Computed values

Q: What does r²SCAN give for an O atom (bonded to 2 Ga and 1 Zn; 3.06 Å from the defect) at an O vacancy holding one H (charge -1; as H on metal; the missing O was bonded to 3 Ga; nearest metals Ga at 1.6 Å, Ga at 1.7 Å, Ga at 2.1 Å, Ga at 3.4 Å and Ga at 3.5 Å) in amorphous oxide with a metal composition of In:Ga:Zn = 1:4:1 (remark: such values missed their lab check; a learned potential made the glass; metals trap two of the electrons, and in HSE06 such forms are almost never as stable as charge +1)?
A: The quadrupole coupling C_Q of ¹⁷O is 6.30 MHz and the field-gradient asymmetry η is 0.50.

Q: What does r²SCAN give for an O atom (bonded to 1 In and 3 Ga; to 1 In and 2 Ga without the defect; 2.63 Å from the defect) at interstitial H (charge -1; as H on metal; nearest metals Ga at 1.7 Å, Ga at 2.0 Å, In at 3.1 Å, In at 3.1 Å and In at 3.3 Å) in amorphous ternary oxide containing indium and gallium in a mole ratio of 1 to 1 (remark: such values missed their lab check; a learned potential made the glass; usually not the lowest form at this charge)?
A: The quadrupole coupling C_Q of ¹⁷O is 2.06 MHz and the field-gradient asymmetry η is 0.87.

Q: What does r²SCAN give for an O atom (bonded to 2 In and 1 Zn; to 2 In and 2 Zn without the defect; 2.71 Å from the defect) at interstitial H (charge +1; as a hydroxyl; nearest metals Zn at 2.3 Å, In at 2.7 Å, Zn at 2.8 Å, In at 2.9 Å and Zn at 3.0 Å) in amorphous ternary oxide containing indium and zinc in a mole ratio of 1 to 2 (remark: such values missed their lab check; a learned potential made the glass; includes a lasting rearrangement of the glass)?
A: The quadrupole coupling C_Q of ¹⁷O is 5.05 MHz and the field-gradient asymmetry η is 0.17.

Q: What does LAK on r2SCAN geometries give for an O atom (bonded to 1 In and 3 Zn; 2.81 Å from the defect) at interstitial H (charge +1; as a hydroxyl; nearest metals In at 2.4 Å, Zn at 2.4 Å, Zn at 2.5 Å, Zn at 2.6 Å and Zn at 2.7 Å) in amorphous oxide with a metal composition of In:Ga:Zn = 2:1:3 (remark: such values missed their lab check; a learned potential made the glass)?
A: The quadrupole coupling C_Q of ¹⁷O is 2.90 MHz.

Task: estimate the LAK on r2SCAN geometries result for an O atom (bonded to 3 In and 1 Ga; 2.40 Å from the defect) at an O vacancy (charge +2; the missing O was bonded to 2 In, 1 Ga and 1 Zn; nearest metals In at 2.3 Å, In at 2.3 Å, Ga at 2.3 Å, Zn at 2.4 Å and Ga at 3.6 Å) in amorphous oxide with a metal composition of In:Ga:Zn = 3:2:1 (remark: such values missed their lab check; a learned potential made the glass; includes a lasting rearrangement of the glass; the sign means little, as η is near 1).
Answer: quadrupole coupling C_Q of ¹⁷O -2.69 MHz

Q: What does HSE06 on r2SCAN geometries give for an O atom (bonded to 3 In and 1 Ga at 2.10 to 2.24 Å) in amorphous ternary oxide containing indium and gallium in a mole ratio of 2 to 1 (defect-free, quenched sample 5) (remark: such values missed their lab check; a learned potential made the glass)?
A: The quadrupole coupling C_Q of ¹⁷O is 2.75 MHz.

Q: What does r²SCAN give for an O atom (bonded to 1 In and 2 Ga at 1.86 to 2.12 Å) in amorphous oxide with a metal composition of In:Ga:Zn = 2:3:1 (defect-free, quenched sample 6) (remark: such values missed their lab check; a learned potential made the glass)?
A: The quadrupole coupling C_Q of ¹⁷O is 3.20 MHz and the field-gradient asymmetry η is 0.48.

Q: What does r²SCAN give for an O atom (bonded to 4 Zn; 2.85 Å from the defect) at an O vacancy holding two H (charge 0; as two H on metals; the missing O was bonded to 2 In and 2 Zn; nearest metals Zn at 1.9 Å, In at 2.2 Å, In at 2.5 Å, Zn at 2.7 Å and Zn at 3.6 Å) in amorphous ternary oxide containing indium and zinc in a mole ratio of 1 to 5 (remark: such values missed their lab check; a learned potential made the glass)?
A: The quadrupole coupling C_Q of ¹⁷O is 2.60 MHz and the field-gradient asymmetry η is 0.78.